First-principles data

We ran DFT (PBEsol) on Zr₃Ni₈Al [Cm, No. 8] and found that its density of states within about 0.4 eV of the Fermi level is 0.780 states/eV per atom. When MgNiSi(010) [Pnma, No. 62] (11.9 Å thick film) is calculated with HSE06 hybrid DFT (remark: doubtful: it includes the strain energy of another functional's geometry), the surface energy is 1.49 J/m2. When Ruddlesden-Popper Sr₂TiO₄(100) [I4/mmm, No. 139] (3.9 Å thick film) is calculated with HISS, the ionization energy is 5.57 eV. When SrCaAuZn [Amm2, No. 38] is calculated with DFT (PBEsol), the computed band gap is 0.00 eV. We ran r2SCAN+D3(BJ)-ATM on La₄Sn₂O(100) [I4/mmm, No. 139] (7.2 Å thick film) and found that its density of states within about 0.2 eV of the Fermi level is 1.142 states/eV per atom. When GaAlPSb [P2/m, No. 10] is calculated with PET-OMat-S+D3(BJ) (machine-learned potential), the bulk modulus is 54 GPa. When CsTl₂NbTe₂Se₂ [Fmm2, No. 42] is calculated with HSE06 hybrid DFT, the density is 5.740 g/cm³, the mean distance to the nearest neighbour is 2.808 Å, the lattice constant a is 10.74 Å, the lattice constant b is 12.29 Å, the lattice constant c is 9.183 Å and the mean distance from Te to its nearest neighbour is 2.635 Å. When SrPd₂ZnGa [I-4m2, No. 119] is calculated with DFT-LDA, the density of states within about 0.4 eV of the Fermi level is 0.442 states/eV per atom.